Simulation summary

Formula, Space group, System, Method, Remark, Result
wurtzite GaN, P63mc, "Cr on Ga's site, charge +1, spin 1, about C3v symmetry, nucleus: Ga with 4 N at 1.93 to 1.99 Å, 3.2 Å from the atom with the most spin, mean of 6 alike", DD-PBE0 on HSE06 geometries, -, ⁶⁹Ga quadrupolar coupling constant C_Q 15.0 MHz; net spin within the atom's Voronoi cell 0.007 electrons
β-gallium oxide, C2/m, "carbon substituting for oxygen (C(O)), charge +3, spin 1/2, on the O site with 3 Ga at a mean 1.91 Å, about C1 symmetry, nucleus: Ga with 5 O at 1.88 to 2.04 Å, 2.48 Å from the atom with the most spin", DFT-HSE06, this charge is never the stable one, ⁶⁹Ga quadrupolar coupling constant C_Q 24.1 MHz; quadrupole asymmetry parameter 0.73; net spin within the atom's Voronoi cell 0.028 electrons; PAW-sphere s spin population of the atom -0.002 electrons; p contribution to the site's PAW-sphere spin magnetisation 0.004 electrons; d-projected spin magnetization within the atom's PAW sphere 0.009 electrons